Calculated properties

BeZn3TeS3 (R3m) was studied in hybrid DFT (HSE06), where its theoretical energy gap equals 2.50 eV. Within hybrid DFT (HSE06), KAuSe2 (P4/mbm) is found to have a theoretical energy gap of 1.68 eV. In2GaAlN4 (P-42m) (-2% biaxial strain in the (001) plane) was studied in HSE12s, where its theoretical energy gap equals 2.06 eV. Within evGW0@PBEsol, Mg4K2Cs2SbP3 (I4mm) is found to have a theoretical energy gap of 1.95 eV. Within hybrid DFT (HSE06), HgMgLi2N2 (R3m) is found to have a theoretical energy gap of 0.35 eV. Within hybrid DFT (HSE06), Al4N3Sb (Pmm2) (cell parameters taken from Al4N3As) is found to have a theoretical energy gap of 0.00 eV. Al3Ga3Ag2 (R32) was studied in hybrid DFT (HSE06), where its theoretical energy gap equals 0.00 eV. CdMgSe2 (P4/mmm) was studied in hybrid DFT (HSE06), where its theoretical energy gap equals 0.38 eV.